First-principles data

Formula & Space group & Theory & Mixing energy relative to TaMnCo$_{2}$ and VMnCo$_{2}$ in the Fm$\bar{3}$m structure [meV per atom] \\
\hline
TaV$_{3}$Mn$_{4}$Co$_{8}$ & Pm$\bar{3}$m, #221 & MACE-MPA-0 (machine-learned potential) & 14.70 \\